crystal  symmetry  case  theory  remark  highest optical phonon frequency at Γ [cm-1]
MgZnSeS  P1  +2.4% biaxial strain in the (001) plane  GGA-PBEsol  without LO-TO splitting  340
Ba<sub>2</sub>SrZn  P4/mmm  -  GGA-PBEsol  without LO-TO splitting  104